Formula, Symmetry, Functional, Volume per atom [Å³ per atom]
GaLaLi₂O₄, "I-42m, No. 121", HSEsol, 11.2